Cs3YSc2Te6 (C2/m) / r²SCAN+rVV10 / ⟨V_Bader⟩(Cs): 38.8 Å³ / ⟨V_Bader⟩(Y): 16.6 Å³ / ⟨V_Bader⟩(Sc): 12.2 Å³ / ⟨V_Bader⟩(Te): 47.0 Å³
Na4UO2(CO3)3 (Cc) / r2SCAN / ⟨V_Bader⟩(Na): 8.8 Å³ / ⟨V_Bader⟩(U): 14.1 Å³ / ⟨V_Bader⟩(C): 3.2 Å³ / ⟨V_Bader⟩(O): 16.1 Å³